Calculations on As2P3SeY6 [#12] with r²SCAN yield an elastic modulus c46 of -8.6 GPa. Calculations on AuCoZr2 [#123] with r²SCAN yield an absorption cross section per unit volume of a small sphere in water from 400 to 700 nm of 17 μm²/μm³ and an absorption cross section per unit volume of a small sphere in water from 700 to 1350 nm of 6.7 μm²/μm³. Calculations on BaCo4Sn6 [#121] with r²SCAN yield a NN Co–Sn separation of 2.53 Å and a NN Ba–Sn separation of 3.36 Å. Calculations on Ra2BiIrO6 [Fm-3m] with r²SCAN yield an average volume per atom of 16 A^3/atom. With r2SCAN+rVV10, we obtain for RbLiCl2 [Cmcm] a rate of change of the band gap with pressure of 82.5 meV/GPa, a calculated V(dE_g/dV) of -1.83 eV, a calculated hydrostatic deformation potential of the lowest direct gap (dE/d ln V) of -1.83 eV and a modulus of hydrostatic compression of 22.2 GPa. Calculations on RuZn3 [I4/mmm] with r²SCAN yield a colour parameter L* of 74, an a* (CIELAB colour) of -1, a CIELAB yellow-blue coordinate b* of -2 and a CIELAB chroma C* of 2. Calculations on La6RhIn3 [Pnnm] with r²SCAN yield a Drude plasma energy ħΩ_p of 1.74 eV, an rms band velocity at the Fermi level of 2.14 ×10⁵ m/s, a ρλ of 37.8 ×10⁻¹⁶ Ω m², a lowest plasma frequency ω_p of 1.68 eV, a Drude plasma energy (maximum over directions) of 1.85 eV and a best-axis ρλ of 36.0 ×10⁻¹⁶ Ω m². With r2SCAN+rVV10, we obtain for C26H16N8O2 [#2] a K/μ of 2.43, a longitudinal sound velocity of 3.85 km s⁻¹, a shear sound velocity of 1.98 km s⁻¹, a Debye-averaged speed of sound of 2.22 km s⁻¹, a Debye characteristic temperature of 307 K and a minimum lattice thermal conductivity κ_min of 0.94 W/m-K. Calculations on AsCu3O4 [#121] with r²SCAN yield a PDOS(E_F) of copper 3d orbitals per eV per atom of Cu of 0.53, a PDOS(E_F) of arsenic 4s orbitals per eV per atom of As of 0.005, a PDOS(E_F) of arsenic 4p orbitals per eV per atom of As of 0.009 and a PDOS(E_F) of oxygen 2p orbitals per eV per atom of O of 0.085. With r²SCAN, we obtain for RbK2Al3F12 [R-3m] a m_e* in the ab plane of 0.56 m0 and an electron effective mass along c of 0.61 m0. Calculations on Ac4Al3O12V [#229] with r2SCAN+U shifted to the HSE06 gap yield a refractive index extrapolated to infinite wavelength of 1.99, a high-frequency dielectric constant of 3.98, a refractive index at a wavelength of 589 nm of 2.02, an Abbe number (ν_d) of 54, a direct absorption edge (α = 1 μm⁻¹) of 4.95 eV and a calculated absorption threshold measured from the band-gap energy of 1.90 eV. Calculations on B2Co5Sc2V [#127] with r²SCAN yield an average volume per atom of 11 A^3/atom.